{"compound": "CuNbO3", "space_group": "R-3c", "system": "-2% uniaxial strain along [11-20]", "method": "PBE", "mean lateral strain ε_lat [%]": 0.829}